DFT results

| compound | symmetry | system | functional | result | experiment |
|---|---|---|---|---|---|
| KNaTm2Pb4 | P4/mmm | - | PBEsol, fully quasi-harmonic | PBEsol orientation-averaged coefficient of linear thermal expansion α at room temperature in the full quasiharmonic approximation 29.1 ×10⁻⁶ K⁻¹ | - |
| PdAsSe | P2_13, no. 198 | - | PBEsol | superconducting coherence length in the clean limit 452 nm; λ × mean-squared phonon energy 164 meV²; clean-limit London penetration depth 64 nm; logarithmically averaged phonon energy ħω_log 15.6 meV | - |
| BePdS2 | P42/mmc | temperature: 300 | r2SCAN | LTC in the direction of easiest heat flow at room temperature from the phonon Boltzmann equation at the r2SCAN level 66.32 W/m·K; lattice thermal conductivity along the least conductive direction at room temperature (BTE, r2SCAN) 27.09 W/m·K; r2SCAN Boltzmann-transport lattice thermal conductivity anisotropy (highest/lowest direction) at room temperature 2.45; isotropic average of the lattice thermal conductivity tensor at room temperature without isotopic disorder (phonon Boltzmann equation, r2SCAN meta-GGA) 59.70 W/m·K; mean relative spectral width of the phonon modes at room temperature from Boltzmann transport theory at the r²SCAN level 0.3 %; coherence fraction κ_C/(κ_P + κ_C) at room temperature from r2SCAN BTE calculations 0.0 % | - |
| SnI2Cl6 | C2/m, no. 12 | - | optB86b-vdW | formation energy per atom -0.68 eV atom⁻¹ | - |
| gamma-Mg2SiO4 | - | temperature: 300, bands: hse06, carriers: electrons, doping: 19 | derived from HSE06 and from r2SCAN's bands fitted to HSE06's (with spin-orbit coupling) | calculated band gap with SOC 6.99 eV | Mg2SiO4 (forsterite, Pnma): band gap = 8.7 eV (300 K, normal-incidence specular reflectance) |
| AcBaTe2 | P4/mmm, no. 123 | - | r2SCAN+rVV10, from the optical spectrum | conduction-electron plasma energy 3.87 eV | - |
| zinc-blende BeSe | F-43m | - | PBEsol, fully quasi-harmonic | PBEsol orientation-averaged coefficient of linear thermal expansion α at room temperature in the full quasiharmonic approximation 7.4 ×10⁻⁶ K⁻¹ | - |
| Li2MoO4 | C2/c | - | r2SCAN+rVV10 | formation energy per atom -2.30 eV atom⁻¹ | Li2MoO4 (R-3): formation enthalpy = -363.36 kcal/mol (298 K) |